1. 4H-SiC(000-1) with single-bilayer steps and hydrogen passivation everywhere but the reaction site, reaction SiHCl3(g) → SiCl3* + H* (dissociative adsorption; SiCl3 goes to the C atom and H to the Si atom) at an atom of a step's edge and the lower terrace's nearest (bare Si and bare C), 2.62 nm² supercell: RPBE//r2SCAN+rVV10 (remark: not checked against measurements) adsorption energy before reaction (negative if bound) 0.39 eV, reaction energy (from the separated reactants to the product) -0.57 eV, reaction energy (from the separated reactants to the product, at the best site found) -2.52 eV
2. hydroxylated monoclinic ZrO2(-111), with 4.5 bridging OH per nm², reaction O-H* + SiCl4 → O-SiCl3* + HCl (first ligand exchange), 1.33 nm² cell: rev-vdW-DF2//r2SCAN+rVV10 (remark: not checked against measurements) adsorption energy before reaction (negative if bound) -1.57 eV, reaction energy (from the separated reactants to the separated products) -0.99 eV, reaction energy (from the separated reactants to the separated products, at the best site found) -1.06 eV
3. hydrogen-passivated silicon (001) 2×1 surface having SB steps with rebonded edge atoms, reaction PH3(g) + H* → PH2* + H2(g) (exchange with a surface group; the two bonds swap partners) at a surface Si atom that is rebonded to a step, 4.73 nm² supercell: ωB97M-V//r2SCAN+rVV10 (remark: not checked against measurements) adsorption energy before reaction (negative if bound) -0.33 eV, reaction energy (from the separated reactants to the separated products) -0.19 eV, reaction energy (from the separated reactants to the adsorbed products, before desorption) -0.27 eV, desorption energy of the gaseous product 0.08 eV
4. OH-functionalized amorphous SiO2 at 4.1 OH/nm², etch step (*O)SiF3 + H2S(g) → *OH + SiF3(SH)(g) (H2S breaking the last Si-O back bond; once the site has reacted with 2 HF), scission of the 1.60 Å bond at the Si with starting bonds Si-F 1.56, 1.57, 1.57 Å and Si-O 1.60 Å, in-plane cell area 1.45 nm²: HSE06-D3(BJ)//r2SCAN+rVV10 (remark: not checked against measurements; one patch of a glass that a learned potential made; one site of one small amorphous model; the surface is metastable, as it has a lower form) adsorption energy before reaction (negative if bound) -0.45 eV, reaction energy (from the separated reactants to the separated products) 0.87 eV, reaction energy (from the separated reactants to the separated products, at the best site found) 0.68 eV, reaction energy (from the separated reactants to the adsorbed products, before desorption) 0.36 eV